Simulation summary

Sc-Mn-Pt compound Sc4MnPt5 (P4/mmm) by r²SCAN → colour CIELAB (L*) 78, colour CIELAB (a*) 0.00, colour CIELAB (b*) 29, colour CIELAB (C*) 29
V-W-Mo compound V4WMo3 (Pmmm) by r²SCAN → colour CIELAB (L*) 81, colour CIELAB (a*) -2, colour CIELAB (b*) 2, colour CIELAB (C*) 2
Sc3SnCN (P-3m1) by r²SCAN → colour CIELAB (L*) 74, colour CIELAB (a*) 1, colour CIELAB (b*) 7, colour CIELAB (C*) 7
Rh-In-Al compound Rh2InAl (P4/mmm) by r²SCAN → colour CIELAB (L*) 75, colour CIELAB (a*) 3, colour CIELAB (b*) 1, colour CIELAB (C*) 3